Computed values

DFT-r2SCAN predicts that Gd2BaS4 in Pnma has a K0 of 60 GPa.
r²SCAN+rVV10 gives In2Ag2Te3Se in C2 a K0 of 46 GPa.
DFT-r2SCAN predicts that Ti2Ta5 in I4/mmm has a K0 of 162 GPa.
DFT-r2SCAN predicts that Ga5Pt3Sm2 in Ibam has a K0 of 127 GPa.
r²SCAN+rVV10 predicts that La2BiO2 in I4/mmm has a K0 of 67 GPa.
r²SCAN+rVV10 gives Tb4TeS3 in P63/mmc a K0 of 95 GPa.
DFT-PBEsol gives NiTa2As in P21/m a K0 of 228 GPa.
DFT-r2SCAN predicts that ZrSrGe2O7 in C2 has a K0 of 119 GPa.